Computed values

compound & system & method & remark & result \\
\hline
reaction Ru(acac)2(CO)2* → Ru(acac)2(CO)* + CO* on Ru(10-15) & acac: acetylacetonate & harmonic transition-state theory on RPBE//rev-vdW-DF2 & no saddle, as the path falls straight to the products & 200 °C forward rate constant, log10(k/s⁻¹) 13.0; 300 °C forward rate constant, log10(k/s⁻¹) 13.1; 400 °C forward rate constant, log10(k/s⁻¹) 13.0; log10(k_rev/s⁻¹) at 300 °C, per site at unit coverages -3.8; log10 of the reactive sticking coefficient at 300 °C -5.2 \\
loss of one H atom from adsorbed CHCHCCH(O)CH₂CH₂CC to the Ir(100) surface, leaving CCHCCH(O)CH₂CH₂CC* and H* & - & harmonic transition-state theory on r2SCAN+rVV10//rev-vdW-DF2 & the same calculation in rev-vdW-DF2 missed its lab check on barriers & 200 °C forward rate constant, log10(k/s⁻¹) 3.9; 300 °C forward rate constant, log10(k/s⁻¹) 5.6; 400 °C forward rate constant, log10(k/s⁻¹) 6.8; log10(k_rev/s⁻¹) at 300 °C, per site at unit coverages 6.1 \\
CHCHCHCCHCH* + O* → CHCHCCHCCH* + OH* on Rh(100) & - & harmonic transition-state theory on RPBE//rev-vdW-DF2 & - & log10 of the forward rate constant in site⁻¹ s⁻¹ at 200 °C and unit coverages -3.4; log10 of the forward rate constant in site⁻¹ s⁻¹ at 300 °C and unit coverages -0.5; log10 of the forward rate constant in site⁻¹ s⁻¹ at 400 °C and unit coverages 1.5; log10(k_rev/s⁻¹) at 300 °C, per site at unit coverages -3.1 \\
HI* dissociation into H* and I* on CH₂CHCHCH₂-covered Mo(110) (CH₂CHCHCH₂ coverage 1.8 nm⁻²) & cell cross-section 1.12 nm^2 & harmonic transition-state theory on rev-vdW-DF2 & this method missed its lab check on clean surfaces' barriers; the layer has a lower arrangement that the search missed; the saddle is mainly another motion than the bond's breaking & 200 °C forward rate constant, log10(k/s⁻¹) 10.9; 300 °C forward rate constant, log10(k/s⁻¹) 11.1; 400 °C forward rate constant, log10(k/s⁻¹) 11.3; log10(k_rev/s⁻¹) at 300 °C, per site at unit coverages -11.4 \\
*Ru(C₂H₅)Cl₃ → *Ru(C₂H₄)Cl₃ + *H on the Al/Ru-terminated RuAl(110) facet & - & harmonic transition-state theory on optB88-vdW//rev-vdW-DF2 & the same calculation in rev-vdW-DF2 missed its lab check on barriers & 200 °C forward rate constant, log10(k/s⁻¹) 6.1; 300 °C forward rate constant, log10(k/s⁻¹) 7.3; 400 °C forward rate constant, log10(k/s⁻¹) 8.1; log10(k_rev/s⁻¹) at 300 °C, per site at unit coverages 5.3 \\
reaction Al(Me-amd)(CH3)2* → Al(Me-amd)(CH3)* + CH3* on Al/Cu-terminated θ-CuAl2(101) & Me-amd: N,N'-dimethylacetamidinate & harmonic transition-state theory on RPBE//rev-vdW-DF2 & the reactant is unbound in this method, so this means little & 200 °C forward rate constant, log10(k/s⁻¹) 9.9; 300 °C forward rate constant, log10(k/s⁻¹) 10.4; 400 °C forward rate constant, log10(k/s⁻¹) 10.7 \\